First-principles data

AgCu3Se2 (space group R-3m, rhombohedral)
functional: PET-MAD-S 1.6 (machine-learned potential)
ΔE_f: -0.04 eV atom⁻¹

BiLi2NbO6 (space group P4/m, tetragonal)
functional: DFT (PBEsol)
ΔE_f: -1.82 eV atom⁻¹